Simulation summary

ωB97M-V//ωB97X-D3(BJ) predicts that gaseous Pt(OH)(Me-amd) (name: (N,N'-dimethylacetamidinato)(hydroxo)platinum) has a contribution of nitrogen 2p atomic orbitals to the molecular orbital holding the excess electron in the rearranged anion of 55 %, a contribution of platinum 5d atomic orbitals to the molecular orbital holding the excess electron in the rearranged anion of 31 %, a contribution of hydrogen 1s atomic orbitals to the molecular orbital holding the excess electron in the rearranged anion of 6 %, a contribution of oxygen 2p atomic orbitals to the molecular orbital holding the excess electron in the rearranged anion of 6 % and a √⟨r²⟩ for the orbital holding the added electron in the rearranged anion of 2.2 Å.